First-principles data

* solid Nb(C5H4tBu)2Cl2, molecular crystal, space group P212121, 4 formula units per primitive cell: r²SCAN-D4//rev-vdW-DF2 (remark: the same calculation in rev-vdW-DF2 missed its lab check on differences between like compounds) ΔE_sub (static, no vibrations) 138.9 kJ/mol, estimated sublimation enthalpy ΔH_sub at 298 K (static ΔE_sub − 2RT) 133.9 kJ/mol, dispersion component (D4) of the static energy of sublimation 74.8 kJ/mol
* clean Si(001)-(2×1) with one C atom in the nearest equivalent top-layer site not bonded to the reaction site, reaction SiH4(g) → SiH3* + H* (dissociative adsorption) at the two atoms of one dimer (bare Si and bare Si), 2.36 nm² surface cell: transition-state theory on r²SCAN+rVV10 (remark: this method missed its lab check on barriers) log10 of the rate coefficient in s⁻¹ for crossing the barrier out of the adsorbed state at 800 °C 11.1, log10 of the rate coefficient in s⁻¹ for crossing the barrier out of the adsorbed state at 1000 °C 11.2
* oxygen vacancy complexed with nitrogen in the vicinity of the interface of amorphous Al₂O₃ with bixbyite-type In₂O₃(001), z = 0.1 Å into amorphous Al₂O₃, with z = 0 at interface 1: r2SCAN meta-GGA (remark: one site in one model; a nearby site is lower; a lower state of another sort isn't counted; a lower structure may be missing; includes a wider rearrangement of the stack; not checked against measurements) passivation energy E_pass relative to N₂ molecules at EF = E_VBM + Eg/2 of bixbyite In₂O₃ (< 0 if exothermic) 1.45 eV, passivation reaction energy (negative if exothermic) from NH3, releasing 3/2 H2 (Fermi level at mid-gap of bixbyite In2O3) 2.44 eV
* alpha-quartz O₂Si, F–H defect pair (F_O–Hᵢ), charge -1, spin 1/2, about C1 symmetry, nucleus: Si with 1 H at 1.63 Å, 3 O at 1.67 to 1.71 Å, 1 F at 1.68 Å and 1 Si at 2.58 Å, 2.58 Å from the atom with the most spin: HSE06 hybrid DFT (remark: this charge is never the stable one) atomic spin population (Voronoi partitioning) 0.110 electrons, spin-up minus spin-down s occupation in the atom's PAW sphere -0.002 electrons, l = 1 component of the spin population in the atom's PAW sphere 0.020 electrons, d-orbital spin population in the atom's PAW sphere 0.025 electrons
* the aqueous cleavage of the B-O bond of [BF(OH)2-OH]⁻ by HF, 3 further explicit waters, etchant at 1 mol/L, dissociative path: LC-ωPBE-D3(BJ)/SMD//B3LYP-D4 (remark: this method missed its lab check) maximum Gibbs energy rise from the reactants or any minimum to a later transition state at 25 °C 35.8 kJ/mol, log10 k (Eyring, per bond, k in s⁻¹, 25 °C, 1 M etchant) 6.5
* MgAl2O4 spinel (Fd-3m), Cr on Mg's site: r2SCAN meta-GGA N_unpaired (q = +4) 0.0, N_unpaired (q = +3) 1, N_unpaired (q = +2) 2, N_unpaired (q = +1) 3, N_unpaired (q = 0) 4, N_unpaired (q = -1) 5
* bare GaN(10-10), etch step CH2F2(g) → CH2F (on 1 N) + F (on 1 Ga) (CH2F2 breaking its C-F bond), 0.99 nm² cell: r²SCAN+rVV10 (remark: charges from the smooth valence density) Σq_Bader (gas-derived atoms, TS) -0.18 e, net charge of the gas-derived atoms from Bader analysis of the adsorbed product state -0.42 e
* SiMe4 adsorbed on fluorinated monoclinic ZrO2(-111), with 18.0 F per nm², coverage 0.75 per nm², intact: ωB97M-V//r²SCAN+rVV10 (remark: not checked against measurements; the surface is metastable, as it has a lower form) energy of adsorption, negative when adsorption is favorable -0.46 eV
* BHF₂ adsorbate on W(110): RPBE//rev-vdW-DF2 (remark: the same calculation in rev-vdW-DF2 missed its lab check) Ead (negative = bound) -0.60 eV, formation energy w.r.t. HF(g) + BH₃(g) + H₂(g) -3.32 eV
* initially bare Si(100), with buckled dimers (p(2×2)), then modified (added HF: 1.7 per nm²), recoil ejection of F from the surface, kick along the outward normal to the F atom, which has 1 F-Si bond to the surface and is outermost, 1.18 nm² cell at 0 K: r²SCAN molecular dynamics (remark: this method missed its lab check on differences between elements' cohesive energies) minimum recoil kinetic energy needed to escape the surface 6.71 eV, threshold recoil energy divided by the unrelaxed removal energy 1.16
* SiMe4 adsorbed on amorphous Al2O3 with 7.2 OH per nm², non-dissociative adsorption, θ = 0.90 nm⁻²: rev-vdW-DF2//r²SCAN+rVV10 (remark: not checked against measurements; one small patch, and a learned potential made the glass; the surface is metastable, as it has a lower form) energy of adsorption, negative when adsorption is favorable -0.49 eV
* interstitial H in amorphous In-Ga-Zn oxide (In:Ga:Zn = 1:3:2), mean over sites, Fermi level at the conduction band minimum, against ½H2: r2SCAN meta-GGA (remark: a learned potential made the glass; not checked against measurements; some of its traps are shallow in r2SCAN, and may ionise in a larger cell) defect formation energy E^f[X^q] for q = -1 0.69 eV
* Au5Sn (R32), r2SCAN structure: HSE06 + Boltzmann transport with a constant relaxation time (remark: the same calculation in r2SCAN missed its lab check on Hall coefficients for a constant mean free path; the mean Hall coefficient's sign depends on the scattering that is assumed) weak-field ordinary Hall coefficient at 295 K with the magnetic field along the a axis -0.728 ×10⁻¹⁰ m³/C, low-field ordinary RH (295 K, H ∥ c) 0.782 ×10⁻¹⁰ m³/C, directionally averaged low-field Hall coefficient R0 at T = 295 K -0.225 ×10⁻¹⁰ m³/C
* chlorine–calcium neutral-atom pair in isolation, lowest-energy state found, classical scattering from the repulsive branch, as a function of c.m. collision energy: scalar-relativistic PBE0 (remark: not checked against measurements) momentum-transfer cross section at 100 eV 3.51 Å², momentum-transfer cross section at 300 eV 2.01 Å², momentum-transfer cross section at 1000 eV 0.900 Å², momentum-transfer cross section at 3000 eV 0.391 Å²
* β-phase Si₃N₄ (0001) surface functionalized with NH₂ at 6.0 groups/nm² and NH at 6.0 groups/nm², etch step (*N)ZrF3 + H2O(g) → *NH + ZrF3(OH)(g) (H2O breaking the last Zr-N back bond; once the site has reacted with 2 HF; Zr in place of the reacting Si atom; the site also has a dative bond to *NH2), 1.50 nm² surface cell: rev-vdW-DF2//r²SCAN+rVV10 (remark: r2SCAN+rVV10 missed its lab check on barriers) Ea (from the adsorbed state) 0.58 eV, saddle-point energy relative to the separated-reactant asymptote 0.10 eV, reverse barrier from the adsorbed products 0.94 eV, overall reaction barrier, taken as the greatest climb from any state to a later one on the energy profile including desorption 1.52 eV
* TaNi2TeSe (Pnma), r2SCAN structure, axes b < a < c: HSE06 hybrid DFT (remark: without dispersion, so weakly bound layers or chains may lie too far apart) average Fermi velocity 5.17 ×10⁵ m/s
* the reaction PtO* → Pt* + O* on Pt(111): optB88-vdW//rev-vdW-DF2 (remark: this method puts whole depositions too far uphill) surface reaction energy ΔE, each adsorbate in its own cell 0.07 eV
* amorphous In-Ga-Zn oxide (In:Ga:Zn = 2:1:1), O atom (bonded to 4 In; 3.52 Å from the defect) at an O vacancy holding one H (charge +1; as H on metal; the missing O was bonded to 3 In and 1 Ga; nearest metals In at 2.0 Å, Ga at 2.0 Å, In at 2.7 Å, In at 3.3 Å and Ga at 3.6 Å): HSE06 on r²SCAN geometries (remark: such values missed their lab check; a learned potential made the glass) ¹⁷O quadrupole coupling C_Q (eQV_zz/h) -1.66 MHz
* rutile TiO₂ supercell (8 formula units) with 1 Ga and 1 V substituting for Ti atoms, lowest-energy configuration found, relaxed to zero stress, space group P1, ideal rutile axes with a ≤ b, single domain at 0 K and constant strain: r²SCAN+rVV10 with PBEsol's Born charges and ε∞ (remark: this method missed its lab check; the cell is polar, so this may be a frozen ferroelectric's response; undoped rutile TiO2 comes out much too soft) smallest principal component of the static permittivity tensor 50.4, middle principal value of the diagonalised static permittivity tensor 59.8, largest principal component of the total (electronic + ionic) static dielectric tensor 75.4
* gas-phase reaction H2O + SiCl(OSiH3)3 → HCl + Si(OH)(OSiH3)3, second reactant: a molecular model of a chloride; surface modeled: silica: transition-state theory with Eckart tunneling on CCSD(T)//ωB97X-D3(BJ) (remark: not checked against measurements) log₁₀ of the second-order rate constant (cm³ molecule⁻¹ s⁻¹) in the infinite-pressure limit at 100 °C -26.6, log₁₀ of the second-order rate constant (cm³ molecule⁻¹ s⁻¹) in the infinite-pressure limit at 200 °C -24.1, log₁₀ of the second-order rate constant (cm³ molecule⁻¹ s⁻¹) in the infinite-pressure limit at 300 °C -22.4, log₁₀ of the second-order rate constant (cm³ molecule⁻¹ s⁻¹) in the infinite-pressure limit at 400 °C -21.2
* a shorted capacitor of polar (Pca21) ZrO2 (001) between Mo-ended MoN(0001) electrodes, 8 cation planes thick, NiAs-type MoN strained to fit the film, abrupt single-domain model, polarization counted from cubic fluorite, at the interface that the polarization points toward: r²SCAN+rVV10 (remark: not checked against measurements; the electrode is strained by up to 7.6%) interfacial separation (outermost film cations to first electrode plane) 2.61 Å, buckling of the first electrode layer 0.12 Å, total Bader charge in the interface-side half of the electrode slab -0.38 e/nm², average Bader charge per O atom in the film's outermost O layer -1.24 e, maximum vertical offset Δz of the film's O from its outermost cations (positive toward the electrode) 0.49 Å
* the reaction Mo(NH2)Cl3* → MoCl3* + NH2* on Mo/N-terminated β-Mo2N(001): rev-vdW-DF2 Mo-N bond length in the transition state (breaking bond) 2.72 Å, absolute value of the transition-state imaginary frequency, frozen slab 149 cm^-1, net adsorbate charge at the transition state from Bader analysis -1.37 e, ZPVE correction to the forward barrier height -0.04 eV
* monoclinic HfO2(010) between Pt(111) electrodes, Pt atom (bonded to 9 Pt at 2.72 to 2.94 Å; in the electrode's outer plane) in a stack: r²SCAN ΔSCF (remark: atoms' shifts narrowly missed their lab check; one small model of the interface) Pt 4f core-level shift relative to the mean binding energy inside the electrode -0.49 eV
* dissociation of adsorbed SiCl₃F into adsorbed SiCl₂F and Cl on Mo/Si-terminated tetragonal MoSi₂(110): harmonic transition-state theory on optB88-vdW//rev-vdW-DF2 (remark: the same calculation in rev-vdW-DF2 missed its lab check on barriers; the saddle has no imaginary mode on a rigid slab; the barrier may be too low, as DFT didn't follow the whole path) decadic logarithm of the forward rate coefficient in s⁻¹ at 200 °C 8.0, decadic logarithm of the forward rate coefficient in s⁻¹ at 300 °C 8.8, decadic logarithm of the forward rate coefficient in s⁻¹ at 400 °C 9.3, log10 of the reverse rate constant in s⁻¹ at 300 °C, per site at unit coverages 5.4, log10 of the reaction probability per gas-surface collision at 300 °C 0.0